| Formula | System | Functional | Remark | Result |
|---|---|---|---|---|
| gaseous AlBr3(CO)⁻ | doublet, anion of: tribromo(carbonyl)aluminium | ωB97X-D3(BJ) | - | zero point energy (ZPE) 0.274 eV; lowest harmonic vibrational frequency 53 cm^-1; highest harmonic vibrational frequency 1913 cm^-1 |
| gaseous CoOI⁺ | quartet, rearranged, cation of: iodooxocobalt | ωB97X-D3(BJ) | - | zero point energy (ZPE) 0.087 eV |
| gaseous InMe2Et⁻ | doublet, anion of: ethyldimethylindium | ωB97X-D3(BJ) | - | zero point energy (ZPE) 3.609 eV |
| gaseous SbMe2(NCO) | name: (isocyanato)dimethylantimony | ωB97X-D3(BJ) | - | zero point energy (ZPE) 2.352 eV |
| gaseous YH2 | name: yttrium dihydride | ωB97X-D3(BJ) | - | zero point energy (ZPE) 0.214 eV |
| gaseous Ga(OMe)2⁻ | singlet, anion of: dimethoxogallium | ωB97X-D3(BJ) | - | zero point energy (ZPE) 2.206 eV |
| gaseous PbBr3 | name: lead tribromide | ωB97X-D3(BJ) | - | zero point energy (ZPE) 0.051 eV |
| gaseous Ni(CO)3(OH2)⁺ | doublet, cation of: aquatricarbonylnickel | ωB97X-D3(BJ) | - | zero point energy (ZPE) 1.283 eV |
| gaseous MoO2ClI⁻ | doublet, anion of: chloroiododioxomolybdenum | ωB97X-D3(BJ) | - | zero point energy (ZPE) 0.217 eV; lowest harmonic vibrational frequency 88 cm^-1; highest harmonic vibrational frequency 1028 cm^-1 |
| gaseous SrO | name: strontium monoxide | ωB97X-D3(BJ) | - | zero point energy (ZPE) 0.044 eV; harmonic vibrational wavenumber 707 cm^-1 |
| gaseous ReO3Me | name: methyltrioxorhenium | ωB97X-D3(BJ) | - | zero point energy (ZPE) 1.268 eV; lowest harmonic vibrational frequency 170 cm^-1; highest harmonic vibrational frequency 3177 cm^-1 |
| gaseous GaMe(SH)⁺ | singlet, cation of: methyl(sulfanyl)gallium | ωB97X-D3(BJ) | - | zero point energy (ZPE) 1.237 eV; lowest harmonic vibrational frequency 54 cm^-1; highest harmonic vibrational frequency 3179 cm^-1 |
| gaseous SnHBr | name: bromohydridotin | ωB97X-D3(BJ) | - | zero point energy (ZPE) 0.163 eV |
| gaseous Ta(NEtMe)2⁻ | triplet, anion of: bis(ethylmethylamido)tantalum | ωB97X-D3(BJ) | a ground state's spin is unsure | zero point energy (ZPE) 5.947 eV |
| gaseous YBr⁻ | doublet, anion of: yttrium monobromide | ωB97X-D3(BJ) | - | zero point energy (ZPE) 0.013 eV; harmonic vibrational wavenumber 215 cm^-1 |
| gaseous NH2I | name: iodoamine | ωB97X-D3(BJ) | - | zero point energy (ZPE) 0.701 eV |
| gaseous BH(AsH3)⁺ | doublet, rearranged, cation of: (arsine)hydridoboron | ωB97X-D3(BJ) | - | zero point energy (ZPE) 0.956 eV; lowest harmonic vibrational frequency 334 cm^-1; highest harmonic vibrational frequency 2844 cm^-1 |
| gaseous GeCl3(NH2)⁺ | doublet, cation of: aminotrichlorogermane | ωB97X-D3(BJ) | - | zero point energy (ZPE) 0.785 eV; lowest harmonic vibrational frequency 78 cm^-1; highest harmonic vibrational frequency 3541 cm^-1 |
| gaseous SiF2⁻ | doublet, anion of: silicon difluoride | ωB97X-D3(BJ) | - | zero point energy (ZPE) 0.103 eV |
| gaseous CoCl2(OH)⁻ | quartet, anion of: dichloro(hydroxo)cobalt | ωB97X-D3(BJ) | - | zero point energy (ZPE) 0.389 eV; lowest harmonic vibrational frequency 79 cm^-1; highest harmonic vibrational frequency 3903 cm^-1 |
| gaseous CoF4 | name: cobalt tetrafluoride | ωB97X-D3(BJ) | - | zero point energy (ZPE) 0.240 eV; lowest harmonic vibrational frequency 180 cm^-1; highest harmonic vibrational frequency 735 cm^-1 |
| gaseous TiCl2(NH3)⁺ | doublet, cation of: amminedichlorotitanium | ωB97X-D3(BJ) | - | zero point energy (ZPE) 1.134 eV; lowest harmonic vibrational frequency 76 cm^-1; highest harmonic vibrational frequency 3538 cm^-1 |
| gaseous TeHPh⁻ | doublet, anion of: hydrido(phenyl)tellurium | ωB97X-D3(BJ) | the ion is at best metastable | zero point energy (ZPE) 2.579 eV |
| gaseous GaBrI | name: bromoiodogallium | ωB97X-D3(BJ) | - | zero point energy (ZPE) 0.038 eV |
| gaseous Hdmae⁺ | doublet, cation of: 2-dimethylaminoethanol | ωB97X-D3(BJ) | - | zero point energy (ZPE) 4.194 eV |
| gaseous MoCl2(OMe) | name: dichloro(methoxo)molybdenum | ωB97X-D3(BJ) | - | zero point energy (ZPE) 1.204 eV; lowest harmonic vibrational frequency 69 cm^-1; highest harmonic vibrational frequency 3149 cm^-1 |
| gaseous MoOBr3⁺ | singlet, cation of: tribromooxomolybdenum | ωB97X-D3(BJ) | - | zero point energy (ZPE) 0.188 eV; lowest harmonic vibrational frequency 88 cm^-1; highest harmonic vibrational frequency 1153 cm^-1 |
| gaseous MoCl4(OMe)⁻ | triplet, anion of: tetrachloro(methoxo)molybdenum | ωB97X-D3(BJ) | - | zero point energy (ZPE) 1.289 eV |
| gaseous InH2Br | name: bromodihydridoindium | ωB97X-D3(BJ) | - | zero point energy (ZPE) 0.349 eV |
| gaseous FeCl2(CO)4⁻ | doublet, anion of: tetracarbonyldichloroiron | ωB97X-D3(BJ) | - | zero point energy (ZPE) 0.966 eV |
| gaseous Y(iPr-fmd)2⁺ | singlet, cation of: bis(N,N'-diisopropylformamidinato)yttrium | ωB97X-D3(BJ) | - | zero point energy (ZPE) 11.841 eV |
| gaseous PbOCl⁺ | singlet, rearranged, cation of: chlorooxolead | ωB97X-D3(BJ) | - | zero point energy (ZPE) 0.091 eV |